* monoclinic In₂AlPAs₂ (Cm): HSE06@PBE calculated energy band gap 1.56 eV
* hexagonal Ti₂WC₂Si (P6₃mc): PW91 calculated energy band gap 0.00 eV